First-principles data

r²SCAN + spin-orbit coupling run on AgF6GaSr (No. 163) finished: valence-band spin splitting = 0.00 meV, linear spin-splitting coefficient for holes = 0.00 eV Å, magnitude of the conduction-band spin splitting = 0.00 meV, spin-splitting coefficient α for conduction electrons = 0.00 eV Å
r2SCAN meta-GGA run on ScMn2Al10 (Cmcm) finished: net spin moment = 0.00 Bohr magnetons per atom
r2SCAN meta-GGA run on AgAu2InSr (No. 119) finished: bare conduction-electron plasma energy E_p = 5.40 eV, minimum Drude plasma frequency over polarization directions = 5.01 eV, LSPR quality factor −ε′/ε″ (λ = 633 nm) = 1.4, fraction of incident sunlight absorbed by an opaque specimen = 29 %, daylight transmittance of a 10 nm film = 38 %, spectral extent of optical hyperbolicity = 0.00 eV
r2SCAN meta-GGA run on NpO4Pa (No. 123) finished: magnetization = 0.57 T, spin polarisation P(E_F) = 96 %